Computed values

FeTaO4 (space group C2/m)
functional: MACE-MPA-0 (machine-learned potential)
average volume per atom: 13 Å³ per atom